Calculated properties

compound & case & functional & remark & reverse activation barrier from the separately adsorbed products [eV] \\
\hline
SiH2I2* dissociation into SiHI2* and H* on Si-terminated Mo3Si(110) with 7.4 preadsorbed Br atoms per nm² & 1.35 nm² cell & optB88-vdW//rev-vdW-DF2 & the same calculation in rev-vdW-DF2 missed its lab check on clean surfaces' barriers; the layer rearranges into a higher form than its reference, and a lower one may exist; an adsorbed state may be short-lived; only an estimate, as no saddle converged & 0.24 \\
elementary step HCOOH* → CHOH* + O* on O-covered Ru(10-15) with 8.9 preadsorbed O atoms per nm² & 1.35 nm² cell & optB88-vdW//rev-vdW-DF2 & the same calculation in rev-vdW-DF2 missed its lab check on clean surfaces' barriers; the layer rearranges into a higher form than its reference, and a lower one may exist; the barrier may be too high, as the path starts above the reactants' lowest state; the search may have missed a lower arrangement of the layer & 0.67 \\
reaction Ru(cyclo[CCHCHCHCH])* → Ru* + cyclo[CCHCHCHCH]* on Ru/Si-terminated CsCl-type RuSi(110) precovered with 14.4 Si per nm² & 0.97 nm² cell & RPBE//rev-vdW-DF2 & the surface itself rearranges; the layer rearranges into a higher form than its reference, and a lower one may exist; only an estimate, as no saddle converged & 1.65 \\
reaction Co(CH3CH(CH2)NC(CH3)NCH(CH3)CH3)* → Co* + CH3CH(CH2)NC(CH3)NCH(CH3)CH3* on Co/Si-terminated CoSi(100) precovered with 15.4 Si per nm² & 1.56 nm² cell & optB88-vdW//rev-vdW-DF2 & the same calculation in rev-vdW-DF2 missed its lab check on clean surfaces' barriers; the surface itself rearranges; the layer rearranges into a lower form than its reference; an adsorbed state may be short-lived; the layer is metastable & 1.86 \\
formation of 2 SiH3_ads from Si2H6_ads on the Mo(110) surface initially covered with 2.3 × 10¹⁴ Cp per cm² & 1.75 nm² cell & rev-vdW-DF2 & this method missed its lab check on clean surfaces' barriers; the path may rise further; only an estimate, as no saddle converged; the top lies below the separated reactants or products & 4.18 \\
O2* splitting into 2 O* on Rh(211) precovered with 1.7 MeCp per nm² & 1.78 nm² cell & rev-vdW-DF2 & this method missed its lab check on clean surfaces' barriers; the layer has a lower arrangement that the search missed; counts from the reactant's rearranged layer; the top may be too high, as its layer is in a higher form than the reactant's & 2.51 \\
reaction Si3H8* → SiH3SiH2* + SiH3* on Si-terminated IrSi(011) (axes b < a < c) precovered with 5.1 F per nm² & 1.57 nm² cell & optB88-vdW//rev-vdW-DF2 & the same calculation in rev-vdW-DF2 missed its lab check on clean surfaces' barriers; a bond is so stretched that an adsorbate may be little more than its pieces; the surface itself rearranges; only an estimate, as no saddle converged; further bonds break past the saddle & 2.78 \\
the reaction SiH4* → SiH3* + H* on Si-terminated tetragonal WSi2(112) precovered with 7.2 Si per nm² & 1.24 nm² cell & RPBE//rev-vdW-DF2 & the surface itself rearranges; an adsorbed state may be short-lived & 1.66 \\